According to r²SCAN, an O vacancy near the interface of SiO2 on 4H-SiC(11-20) (3.0 Å into the amorphous SiO2 from interface 2, at a site bonded to 2 Si) (remark: one site in one model; shallow levels aren't counted) has an energetically favored charge state across the whole 4H-SiC bandgap of 0.00 e.